Formula  Space group  Case  Functional  Remark  Principal ⁷³Ge hyperfine value (smallest in size) [MHz]  Principal ⁷³Ge hyperfine value (middle in size) [MHz]  Principal ⁷³Ge hyperfine value (largest in size) [MHz]
rutile GeO2  P42/mnm  Pd on Ge's site, charge -1, spin 1/2, about C2h symmetry, nucleus: Ge with 6 O at 1.80 to 1.92 Å, 3.47 Å from the atom with the most spin, mean of 4 alike  HSE06  the isotropic part lacks core polarization  -6.54  -6.56  -7.68
α-Ge  -  Bi_Ge–S_Ge pair, at the measured lattice, charge 0, spin 1/2, about Cs symmetry, nucleus: Ge with 4 Ge at 2.45 Å, 4.0 Å from the atom with the most spin, mean of 2 alike  HSE06  this charge is never the stable one; sensitive to the k-mesh; the isotropic part lacks core polarization  -23.0  -23.8  -28.8